Calculated properties

We ran DFT-r2SCAN on Au₂Pd₂Mg₃ [C2/m] and found that its nearest neighbours (Mg–Pd) is 2.71 Å and its nearest neighbours (Mg–Au) is 2.77 Å.